Relaxed structures from a DFT study of Au on Ga's site at the Ga core of the 30° Shockley partial in GaAs (F-43m)

They can include metastable forms and reference structures, such as a clean host or a free molecule. Learned potentials proposed many of the starting structures, and made any amorphous part.

The defect in the dipole's cell (As288AuGa287), relaxed in r2SCAN:
576
Lattice="21.4436 -19.6645 0.9696 20.3312 19.6645 -0.8532 0 0 16.0337" pbc="T T T"
As 12.495 9.412 -0.364
Ga 28.723 10.221 -0.279
As 17.197 6.131 -0.183
Ga 26.455 6.942 -0.2
As 19.486 9.396 -0.165
As 26.426 9.39 -0.205
Ga 14.828 10.235 -0.236
Ga 21.8 10.21 -0.157
As 14.841 12.689 -0.216
Ga 24.11 13.477 -0.151
As 21.917 2.849 -0.064
Ga 17.263 3.682 -0.115
Ga 24.218 3.669 -0.089
As 24.153 6.121 -0.144
Ga 19.515 6.945 -0.149
As 21.802 12.663 -0.125
Ga 17.168 13.498 -0.136
As 24.137 15.931 -0.079
As 17.223 15.955 -0.051
Ga 19.554 16.767 -0.025
As 12.97 -0.455 0.143
As 19.737 -0.416 0.073
Ga 15.216 0.415 0.055
Ga 22.042 0.397 0.061
Ga 26.865 -2.879 0.243
As 31.561 -3.626 0.342
Ga 12.988 -2.915 0.287
Ga 10.729 -6.302 0.47
Ga 31.582 -6.064 0.47
As 10.758 -3.894 0.476
As 8.394 -7.01 0.599
Ga 6.098 -2.901 0.719
Au 33.918 -2.993 0.818
As 6.136 -0.428 0.857
Ga 3.895 0.439 0.963
As 41.199 -0.429 1.103
As 34.302 -0.475 1.206
Ga 38.9 0.397 1.164
As 4.218 2.881 1.2
Ga 6.58 3.685 1.264
As 6.637 6.141 1.366
Ga 34.55 3.797 1.467
As 34.539 6.227 1.523
Ga 32.294 0.69 1.592
Ga 8.984 6.932 1.555
Ga 11.331 10.277 1.609
As 11.428 2.809 1.681
As 32.223 3.079 1.666
As 13.691 6.131 1.719
Ga 29.913 6.989 1.687
As 29.896 9.429 1.704
As 9.581 -0.62 1.763
Ga 13.744 3.678 1.797
Ga 27.666 3.693 1.84
As 27.623 6.142 1.8
Ga 16.019 6.949 1.804
As 16 9.401 1.78
As 22.961 9.389 1.843
Ga 18.322 10.218 1.836
Ga 25.267 10.203 1.807
As 25.262 12.653 1.834
As 25.384 2.85 1.921
As 18.437 2.854 1.913
Ga 20.747 3.671 1.925
As 20.681 6.122 1.864
Ga 22.99 6.938 1.857
As 18.335 12.672 1.866
Ga 20.652 13.487 1.89
As 30.19 -0.403 2.046
Ga 25.551 0.398 2.035
As 20.706 15.943 1.967
Ga 23.02 16.771 1.952
As 16.282 -0.415 2.115
As 23.244 -0.421 2.065
Ga 11.765 0.398 2.075
Ga 18.581 0.407 2.073
As 18.728 -16.793 2.202
Ga 21.04 -15.961 2.172
As 21.106 -13.503 2.248
As 21.046 -3.684 2.193
Ga 16.41 -2.866 2.217
Ga 23.359 -2.874 2.197
Ga 23.427 -12.686 2.259
Ga 16.518 -12.648 2.304
As 16.508 -10.203 2.332
As 23.449 -10.229 2.288
Ga 18.819 -9.396 2.288
Ga 25.775 -9.417 2.331
As 25.768 -6.957 2.307
As 18.792 -6.946 2.273
Ga 21.106 -6.136 2.257
As 14.118 -3.702 2.306
As 28.043 -3.672 2.299
Ga 30.401 -2.888 2.296
Ga 14.157 -6.154 2.351
Ga 28.098 -6.138 2.368
Ga 9.556 -3.008 2.406
As 30.452 -10.26 2.479
Ga 11.877 -9.434 2.466
As 11.862 -6.993 2.495
As 32.798 -6.917 2.51
Ga 7.232 -6.2 2.615
As 7.252 -3.757 2.667
Ga 7.489 0.414 2.744
Ga 35.147 -6.113 2.767
As 35.206 -3.686 2.846
Ga 37.512 -2.918 2.964
As 2.826 -0.428 2.972
Ga 0.539 0.415 3.029
As 37.7 -0.43 3.145
Ga 35.436 0.508 3.155
As 7.796 2.826 3.257
As 35.627 2.945 3.463
Ga 10.17 3.587 3.607
As 10.165 6.07 3.592
Ga 33.391 6.997 3.557
As 12.497 9.407 3.641
Ga 31.04 3.803 3.697
As 31.07 6.228 3.692
Ga 12.494 6.935 3.696
Ga 28.735 10.227 3.721
As 14.93 2.854 3.845
As 17.192 6.122 3.824
Ga 26.459 6.951 3.809
As 19.49 9.392 3.841
As 26.432 9.4 3.801
Ga 14.835 10.211 3.782
As 14.855 12.662 3.801
As 21.921 2.85 3.939
As 28.805 2.887 3.864
Ga 17.256 3.671 3.895
Ga 24.219 3.673 3.916
As 24.159 6.124 3.859
Ga 19.512 6.939 3.86
Ga 21.805 10.21 3.851
As 21.817 12.666 3.88
Ga 17.178 13.486 3.878
Ga 24.128 13.487 3.855
As 24.182 15.945 3.924
Ga 22.069 0.4 4.05
Ga 28.974 0.444 4.009
As 17.261 15.944 3.974
Ga 19.575 16.769 3.997
As 19.774 -0.42 4.067
As 26.695 -0.427 4.077
Ga 15.06 0.411 4.088
As 22.183 -16.787 4.168
Ga 24.511 -15.955 4.18
Ga 17.61 -15.935 4.225
As 17.578 -3.689 4.218
As 24.526 -3.69 4.231
Ga 19.88 -2.871 4.187
As 12.735 -0.434 4.197
As 17.648 -13.482 4.296
As 24.584 -13.501 4.266
Ga 19.961 -12.671 4.261
Ga 26.916 -12.689 4.329
As 19.97 -10.217 4.291
As 26.95 -10.228 4.349
Ga 15.351 -9.408 4.35
Ga 22.287 -9.407 4.289
As 15.327 -6.961 4.34
As 22.269 -6.952 4.272
Ga 17.632 -6.14 4.279
Ga 24.591 -6.146 4.296
Ga 12.941 -2.882 4.298
Ga 26.848 -2.886 4.264
As 13.048 -10.235 4.437
As 29.297 -6.941 4.403
As 31.662 -3.61 4.392
Ga 29.286 -9.413 4.454
Ga 10.67 -6.138 4.486
Ga 31.636 -6.093 4.488
As 10.638 -3.66 4.498
As 8.385 -6.992 4.603
Ga 6.168 -2.903 4.719
Ga 34.053 -2.919 4.822
As 6.412 -0.44 4.815
Ga 4.083 0.414 4.934
As 41.129 -0.425 5.116
As 34.286 -0.424 5.17
Ga 38.834 0.417 5.168
As 4.248 2.871 5.198
Ga 6.596 3.676 5.257
As 6.648 6.136 5.363
Ga 34.542 3.791 5.503
As 34.531 6.221 5.555
Ga 8.989 6.929 5.556
Ga 11.336 10.251 5.621
Ga 32.221 0.649 5.665
As 11.388 2.784 5.713
As 32.223 3.039 5.695
As 13.68 6.111 5.732
Ga 29.902 7.003 5.713
As 29.891 9.439 5.712
Ga 13.726 3.65 5.815
As 27.614 6.147 5.811
Ga 16.015 6.926 5.816
As 16.006 9.378 5.79
As 22.962 9.384 5.85
Ga 18.328 10.204 5.844
Ga 25.268 10.198 5.816
As 25.259 12.646 5.847
As 18.443 2.851 5.916
As 25.367 2.852 5.932
Ga 20.751 3.669 5.931
Ga 27.647 3.699 5.872
As 20.684 6.119 5.869
Ga 22.993 6.934 5.863
As 18.349 12.659 5.872
Ga 20.665 13.483 5.893
Ga 23.041 16.778 5.95
Ga 18.599 0.405 6.043
As 20.732 15.939 5.972
As 16.306 -0.421 6.061
As 23.208 -0.426 6.078
As 30.127 -0.424 6.071
Ga 25.501 0.4 6.054
As 18.718 -16.786 6.216
Ga 21.036 -15.956 6.182
As 21.036 -3.688 6.209
Ga 16.41 -2.872 6.209
Ga 23.347 -2.878 6.213
As 21.102 -13.5 6.258
Ga 16.513 -12.656 6.32
Ga 23.423 -12.679 6.269
As 16.503 -10.209 6.348
As 23.45 -10.223 6.296
Ga 18.815 -9.401 6.301
Ga 25.778 -9.414 6.342
As 25.773 -6.955 6.316
As 18.787 -6.95 6.288
Ga 14.16 -6.158 6.345
Ga 21.1 -6.14 6.27
As 14.118 -3.707 6.283
As 28.068 -3.679 6.301
Ga 30.42 -2.89 6.346
Ga 11.628 0.386 6.272
Ga 11.875 -9.439 6.441
As 11.864 -7 6.435
Ga 28.106 -6.144 6.385
As 30.454 -10.261 6.487
As 32.796 -6.939 6.541
Ga 7.228 -6.213 6.633
Ga 9.525 -3.006 6.623
As 7.229 -3.774 6.711
Ga 35.141 -6.15 6.76
As 35.176 -3.683 6.877
Ga 37.529 -2.894 6.944
As 2.859 -0.418 6.908
Ga 7.35 0.435 6.943
Ga 0.564 0.418 6.979
As 37.67 -0.421 7.168
As 9.517 -0.614 7.254
Ga 35.376 0.449 7.291
As 7.759 2.853 7.284
As 35.602 2.904 7.486
Ga 10.15 3.604 7.628
As 10.157 6.081 7.603
Ga 33.371 7.014 7.582
Ga 31.047 3.776 7.746
As 31.061 6.213 7.698
Ga 12.493 6.931 7.707
As 12.498 9.402 7.654
Ga 28.722 10.222 7.732
As 17.204 6.117 7.832
Ga 26.451 6.943 7.826
As 26.425 9.391 7.812
Ga 14.835 10.209 7.775
As 14.859 12.668 7.795
As 14.952 2.849 7.852
As 28.796 2.884 7.872
Ga 17.268 3.672 7.901
Ga 24.212 3.67 7.935
As 24.151 6.121 7.872
Ga 19.52 6.936 7.868
As 19.495 9.387 7.85
Ga 21.808 10.204 7.859
As 21.813 12.657 7.889
Ga 17.19 13.483 7.875
Ga 24.118 13.476 7.864
As 24.151 15.929 7.935
Ga 28.924 0.439 8.035
As 21.912 2.848 7.952
As 17.258 15.941 7.958
Ga 19.585 16.772 7.987
As 19.732 -0.417 8.084
As 26.655 -0.429 8.07
Ga 15.219 0.413 8.072
Ga 22.035 0.398 8.067
As 22.191 -16.787 8.167
Ga 17.588 -15.955 8.241
Ga 24.521 -15.958 8.178
As 17.557 -3.684 8.228
As 24.535 -3.693 8.231
Ga 19.86 -2.868 8.196
As 12.972 -0.457 8.159
As 17.639 -13.498 8.31
As 24.587 -13.503 8.265
Ga 19.952 -12.681 8.272
Ga 26.923 -12.699 8.331
As 19.968 -10.226 8.3
Ga 22.285 -9.412 8.298
As 22.269 -6.958 8.279
Ga 17.618 -6.137 8.289
Ga 24.59 -6.149 8.304
Ga 12.988 -2.916 8.304
Ga 26.858 -2.882 8.271
As 26.952 -10.236 8.356
Ga 15.338 -9.404 8.361
As 15.311 -6.954 8.351
As 29.295 -6.947 8.421
As 31.648 -3.611 8.438
As 13.025 -10.206 8.45
Ga 29.287 -9.42 8.467
Ga 10.728 -6.302 8.486
Ga 31.633 -6.095 8.516
As 10.758 -3.894 8.492
As 8.393 -7.009 8.611
Ga 6.108 -2.901 8.733
Ga 34.014 -2.825 8.866
As 6.138 -0.428 8.87
Ga 3.898 0.441 8.975
As 41.199 -0.424 9.099
Ga 38.902 0.408 9.159
As 4.22 2.882 9.216
As 34.149 -0.37 9.27
Ga 6.582 3.685 9.28
As 6.638 6.141 9.383
Ga 34.489 3.755 9.529
As 34.526 6.196 9.556
Ga 8.984 6.927 9.572
Ga 11.334 10.247 9.635
As 11.429 2.807 9.698
As 32.191 2.994 9.714
As 13.692 6.125 9.737
Ga 29.897 7.011 9.713
As 29.889 9.446 9.719
As 9.581 -0.621 9.78
Ga 13.745 3.673 9.814
As 27.616 6.139 9.822
Ga 16.024 6.932 9.816
As 16.011 9.381 9.786
Ga 18.33 10.207 9.849
Ga 25.268 10.204 9.826
As 18.438 2.852 9.933
As 25.375 2.852 9.944
Ga 20.748 3.669 9.946
Ga 27.665 3.686 9.9
As 20.682 6.12 9.884
Ga 22.992 6.936 9.878
As 22.962 9.387 9.863
As 18.348 12.661 9.878
As 25.264 12.654 9.853
Ga 20.664 13.483 9.901
As 30.039 -0.426 10.028
As 20.727 15.939 9.976
Ga 23.035 16.771 9.964
As 16.285 -0.414 10.133
As 23.207 -0.427 10.082
Ga 11.766 0.396 10.092
Ga 18.587 0.406 10.092
Ga 25.499 0.399 10.065
As 18.727 -16.792 10.22
Ga 21.041 -15.961 10.186
As 21.033 -3.69 10.206
Ga 16.409 -2.866 10.235
Ga 23.342 -2.88 10.21
As 21.105 -13.505 10.265
Ga 16.501 -12.665 10.329
Ga 23.426 -12.689 10.275
As 23.448 -10.232 10.304
Ga 18.811 -9.405 10.306
Ga 25.774 -9.421 10.349
As 18.785 -6.954 10.289
As 25.765 -6.965 10.323
Ga 21.097 -6.142 10.273
As 14.117 -3.7 10.324
As 28.047 -3.691 10.312
As 16.501 -10.216 10.351
Ga 14.156 -6.152 10.369
Ga 28.094 -6.149 10.399
Ga 9.557 -3.008 10.424
Ga 30.377 -2.853 10.37
Ga 32.169 0.647 10.407
As 30.452 -10.264 10.501
Ga 11.873 -9.428 10.487
As 11.86 -6.989 10.513
As 32.798 -6.944 10.556
Ga 7.233 -6.2 10.631
As 7.253 -3.756 10.686
Ga 35.147 -6.162 10.76
As 35.195 -3.703 10.827
Ga 7.487 0.413 10.761
Ga 37.55 -2.906 10.943
As 2.827 -0.427 10.981
Ga 0.54 0.416 11.037
As 37.779 -0.444 11.151
Ga 35.496 0.359 11.253
As 7.795 2.824 11.274
As 35.618 2.854 11.472
Ga 10.169 3.584 11.623
As 10.164 6.066 11.61
Ga 33.377 7.003 11.577
Ga 31.081 3.845 11.728
As 31.052 6.262 11.707
Ga 12.494 6.928 11.715
As 12.497 9.397 11.665
Ga 28.73 10.235 11.741
As 17.192 6.123 11.845
Ga 26.459 6.952 11.831
As 26.431 9.402 11.821
Ga 14.838 10.196 11.772
As 14.864 12.64 11.788
As 14.93 2.854 11.864
As 28.842 2.857 11.878
Ga 17.256 3.671 11.916
Ga 24.219 3.67 11.943
As 24.159 6.123 11.882
Ga 19.512 6.94 11.879
As 19.49 9.393 11.861
Ga 21.805 10.211 11.869
As 21.815 12.667 11.9
Ga 17.182 13.48 11.881
Ga 24.127 13.488 11.874
As 24.18 15.947 11.945
As 21.92 2.85 11.962
As 17.262 15.934 11.966
Ga 19.575 16.762 11.99
As 19.773 -0.42 12.092
As 26.631 -0.432 12.096
Ga 15.063 0.412 12.106
Ga 22.067 0.4 12.082
Ga 28.916 0.375 12.051
As 22.184 -16.787 12.182
Ga 17.58 -15.964 12.244
Ga 24.512 -15.957 12.196
As 17.577 -3.688 12.235
As 24.508 -3.701 12.233
Ga 19.879 -2.871 12.206
As 12.736 -0.433 12.215
As 17.64 -13.504 12.313
As 24.584 -13.502 12.282
Ga 19.951 -12.684 12.278
Ga 26.916 -12.689 12.347
As 19.963 -10.228 12.306
Ga 22.28 -9.416 12.304
As 22.259 -6.962 12.286
Ga 24.579 -6.155 12.31
Ga 17.632 -6.139 12.296
Ga 12.941 -2.88 12.316
Ga 26.82 -2.885 12.27
As 26.95 -10.229 12.366
Ga 15.35 -9.405 12.367
As 15.328 -6.959 12.356
As 29.3 -6.941 12.426
As 31.661 -3.588 12.432
As 13.049 -10.23 12.454
Ga 29.286 -9.413 12.478
Ga 10.669 -6.133 12.504
Ga 31.636 -6.073 12.526
As 10.638 -3.656 12.517
As 8.383 -6.985 12.622
Ga 6.167 -2.904 12.739
As 6.407 -0.44 12.832
Ga 34.081 -2.895 12.862
Ga 32.269 0.622 12.907
Ga 4.076 0.412 12.952
As 41.157 -0.434 13.129
Ga 38.871 0.404 13.206
As 4.244 2.868 13.215
As 34.394 -0.456 13.283
Ga 6.593 3.673 13.274
As 6.645 6.133 13.38
Ga 34.52 3.769 13.491
As 34.537 6.207 13.554
Ga 8.987 6.928 13.572
Ga 11.329 10.266 13.637
As 11.386 2.785 13.73
As 32.241 2.966 13.664
Ga 29.897 7.021 13.725
As 29.889 9.453 13.733
Ga 13.725 3.652 13.833
As 13.678 6.113 13.752
As 27.619 6.14 13.827
Ga 16.011 6.939 13.832
As 15.996 9.394 13.806
Ga 25.265 10.201 13.835
As 18.442 2.855 13.938
Ga 27.672 3.685 13.859
As 20.683 6.122 13.89
Ga 22.992 6.937 13.883
As 22.959 9.387 13.87
Ga 18.32 10.213 13.86
As 25.256 12.649 13.867
As 18.335 12.668 13.893
Ga 20.653 13.487 13.91
As 30.252 -0.382 14.002
As 25.383 2.851 13.952
Ga 20.75 3.671 13.952
As 20.712 15.943 13.988
Ga 23.025 16.777 13.967
As 16.307 -0.419 14.081
As 23.216 -0.424 14.113
Ga 18.6 0.408 14.067
Ga 25.513 0.397 14.095
As 18.721 -16.792 14.228
Ga 21.033 -15.959 14.197
As 21.039 -3.687 14.225
Ga 16.413 -2.87 14.228
Ga 23.351 -2.877 14.227
As 21.102 -13.503 14.273
Ga 16.51 -12.658 14.331
Ga 23.421 -12.682 14.284
As 23.445 -10.227 14.311
Ga 18.815 -9.401 14.317
As 25.763 -6.96 14.327
As 18.788 -6.949 14.304
Ga 21.101 -6.14 14.286
As 14.12 -3.705 14.301
As 28.03 -3.679 14.286
Ga 11.627 0.387 14.289
As 16.505 -10.21 14.362
Ga 25.771 -9.418 14.357
Ga 14.162 -6.155 14.361
Ga 28.091 -6.141 14.399
Ga 30.357 -2.843 14.357
As 30.451 -10.265 14.506
Ga 11.876 -9.432 14.455
As 11.865 -6.994 14.452
As 32.801 -6.933 14.562
Ga 9.523 -3.006 14.642
Ga 7.226 -6.213 14.654
Ga 35.161 -6.145 14.738
As 7.226 -3.774 14.733
As 35.195 -3.74 14.831
Ga 37.495 -2.923 14.932
As 2.857 -0.419 14.931
Ga 0.561 0.412 15.008
Ga 7.346 0.434 14.961
As 37.729 -0.446 15.193
As 9.515 -0.613 15.271
Ga 35.465 0.457 15.314
As 7.757 2.852 15.302
As 35.63 2.92 15.468
Ga 10.148 3.606 15.646
As 10.156 6.083 15.62
Ga 33.381 7.02 15.572
Ga 31.078 3.777 15.663
As 31.075 6.215 15.694
Ga 12.49 6.942 15.724
As 14.95 2.852 15.87
As 28.83 2.885 15.873
Ga 29.051 0.439 15.984
As 26.746 -0.419 16.089
As 22.186 -16.791 16.185
Ga 24.514 -15.964 16.196
As 17.563 -3.681 16.246
As 24.539 -3.686 16.247
Ga 19.869 -2.866 16.215
Ga 17.601 -15.94 16.252
As 17.651 -13.486 16.321
As 24.581 -13.51 16.282
Ga 19.96 -12.673 16.288
Ga 26.914 -12.708 16.348
As 19.973 -10.219 16.316
Ga 22.289 -9.407 16.315
As 22.273 -6.952 16.296
Ga 17.623 -6.134 16.306
Ga 24.595 -6.143 16.319
As 26.938 -10.25 16.371
Ga 15.343 -9.399 16.373
As 15.315 -6.95 16.367
As 29.27 -6.973 16.425
As 13.03 -10.201 16.46
Ga 29.266 -9.433 16.481
